First-principles data

Within r²SCAN, CuFeCr4Se8 (F-43m) is found to have a first-order pressure coefficient of the electronic gap of -28.9 meV/GPa, a computed slope of E_g versus the natural logarithm of volume of 2.26 eV, a logarithmic derivative of the magnetic moment with respect to volume of 0.55 and a bulk modulus B of 78.1 GPa. Ag6TeS2 (C2/c) was studied in r2SCAN shifted to the HSE06 gap, where its long-wavelength refractive index equals 3.18, its high-frequency dielectric constant ε_∞ equals 10.1, its refractive index at a wavelength of 589 nm equals 3.99, its optical anisotropy Δn in the long-wavelength limit equals 0.234, its 589 nm birefringence equals 0.403 and its absorption threshold for vertical transitions at α = 1 μm⁻¹ equals 1.15 eV. Within r²SCAN, A15 Cr3Si is found to have a Cr 3d PDOS at E_F (states/eV/Cr atom) of 0.69 and a Si 3p PDOS at E_F (states/eV/Si atom) of 0.095. TiIrZn (Cmcm) was studied in r²SCAN, where its nearest-neighbour Zn–Zn distance equals 2.50 Å and its closest Ti–Ir contact distance equals 2.60 Å. CaNiAs2 (calcium nickel arsenide) (Cmcm) was studied in r²SCAN, where its maximum ρλ over the transport axes equals 40.2 ×10⁻¹⁶ Ω m². Within r²SCAN, KMgBO3 (P213) is found to have a main component V_zz of the EFG tensor at K of -0.179 ×10²¹ V/m², a η_Q(K) of 0.00, a modulus of the potassium nuclear quadrupole coupling e²Qq/h of 0.261 MHz, a highest-frequency K NQR line of 0.131 MHz, a main component V_zz of the EFG tensor at Mg of -0.087 ×10²¹ V/m² and a η_Q(Mg) of 0.00. the Ti-Nb-In compound TiNbIn2 (P4/mmm) was studied in r²SCAN, where its formation energy equals -0.17 eV atom⁻¹. Within r²SCAN, the Pd-Pt-Cu compound Pd5PtCu6 (Cmmm) is found to have a R(450 nm) of 57 %, a R(550 nm) of 61 %, a R(633 nm) of 63 % and a R(650 nm) of 63 %.